| formula | space group | case | functional | lattice constant a [Å] | unit-cell parameter c [Å] | avg. dopant–NN distance (3 neighbors) [Å] | change in cell volume per atom [%] |
|---|---|---|---|---|---|---|---|
| Sb₂S₃ (antimony sulfide) | R3̄m | Cl_S (3-fold site), 1 of 21 replaced | rev-vdW-DF2 | 3.964 | 27.26 | 2.928 | 1.743 |